Q: What does rev-vdW-DF2 give for hexagonal HfNiGa in P-62m (under biaxial strain of +3% in the (0001) plane, other dimensions fixed)?
A: The DOS within ~0.2 eV of EF is 0.376 states/eV per atom.

Q: What does PBEsol give for HfAgGe2 in P4/nmm?
A: The volume per atom is 17.3 Å³/atom.

Q: What does LDA give for Fe10CoNi in P-1?
A: The magnetic moment per atom is 2.31 μB per atom.

Q: What does SCAN give for KWOsO6 in P312?
A: The hole conductivity effective mass (directional harmonic mean) is 1.507 mₑ and the maximum atom-resolved spin moment is 2.102 μ_B.

Task: estimate the HSE06 result for tetragonal Rh4Zn3Sn in I4/mmm.
Answer: ΔHf -0.68 eV per atom

Q: What does HSE06 give for tetragonal BaPbAl4S8 in P422 (under biaxial strain of +3% in the (100) plane, other dimensions fixed)?
A: The calculated smallest direct gap is 4.002 eV, the strain energy Es is 12.95 meV atom⁻¹ and the average in-plane stress (σxx + σyy)/2 (tensile > 0) is 2.657 GPa.

Q: What does PBEsol+D3(BJ) give for otavite (CdCO3) in R-3c?
A: The effective mass of electrons is 0.58 mₑ.

Q: What does vdW-DF-cx give for tetragonal TiWSi4 in P4/nmm (remark: doubtful: it includes the strain energy of another functional's geometry)?
A: The ΔHf is -0.43 eV per atom.

Q: What does HSE06 give for orthorhombic Cu2ZnZrS4 in Pmn21?
A: The volume per atom is 20.3 Å³/atom.

Task: estimate the PBEsol result for hexagonal La5As3 in P63/mcm.
Answer: D_calc 6.917 g/cm³, ⟨dNN⟩ 3.055 angstrom, unit-cell edge length a 8.969 angstrom, lattice parameter c 6.335 angstrom and mean distance d_avg of the 9 nearest atoms from the As site 3.203 angstrom

Q: What does PET-OMat-S (machine-learned potential) give for orthorhombic PuRu2Si2 in Fmmm ((001) biaxial strain, ε = +1.2%) (remark: not the ground state)?
A: The volume per atom is 17.1 Å³/atom.

Task: estimate the PBEsol result for Cr3WB4 in Pc (+2.4% biaxial strain in the (001) plane).
Answer: calculated band gap 0.00 eV